Task: estimate the RPBE//r2SCAN+rVV10 result for an inhibitor layer of CF3C2H4SH (bound by CF3C2H4SH → C3H4SF3* + ½ H2) on bare Ru(0001) surface (1.57 nm² cell) (remark: r2SCAN+rVV10 missed its lab check on layers' densities and losses).
Answer: reaction energy per added molecule (from 0 to 0.6 per nm²) -1.55 eV, reaction energy per added molecule (from 0.6 to 1.3 per nm²) -1.44 eV, reaction energy per added molecule (from 1.3 to 1.9 per nm²) -1.17 eV, reaction energy per added molecule (from 1.9 to 2.5 per nm²) -1.17 eV, reaction energy per added molecule (from 2.5 to 3.2 per nm²) -0.96 eV and reaction energy per added molecule (from 3.2 to 3.8 per nm²) -0.94 eV

Task: estimate the RPBE//r2SCAN+rVV10 result for an inhibitor layer of benzotriazole (bound by benzotriazole → C6H5N3*) on bare Mo(110) surface (1.54 nm² cell) (remark: r2SCAN+rVV10 missed its lab check on layers' densities and losses; sensitive to the site).
Answer: reaction energy per added molecule (from 0 to 0.7 per nm²) -3.33 eV, reaction energy per added molecule (from 0.7 to 1.3 per nm²) -2.99 eV, reaction energy per added molecule (from 1.3 to 2 per nm²) -2.72 eV and reaction energy per added molecule (from 2 to 2.6 per nm²) -0.28 eV

Q: What does r2SCAN+rVV10 give for an inhibitor layer of benzaldehyde (bound by benzaldehyde → C7H5O* + ½ H2) on bare Cu(111) surface (1.48 nm² cell) (remark: this method missed its lab check on layers' densities and losses; the full layer is unfavourable at 200 °C and 100 Pa; this layer may not form)?
A: The reaction energy per added molecule (from 4 to 4.7 per nm²) is -0.07 eV and the reaction energy per added molecule (from 4.7 to 5.4 per nm²) is 1.54 eV.

Task: estimate the BEEF-vdW on rev-vdW-DF2 geometries result for an ordered monolayer of the aminosilane C12H29NSi (O-H* + R-SiMe2(NMe2) → O-SiMe2R* + HNMe2, R = octyl) on hydroxylated α-Al2O3(0001), with 15.3 bridging OH per nm² (remark: not checked against measurements; a small difference, which magnifies errors).
Answer: reaction energy per added molecule (on going from 2.04 to 2.56 per nm², negative if favourable) -0.2 eV and reaction energy per added molecule (on going from 2.56 to 3.41 per nm², negative if favourable) 3.8 eV